r2SCAN+U predicts that Yb2Co3O8 (space group C2) has a net magnetic moment of 0.23 μB/atom.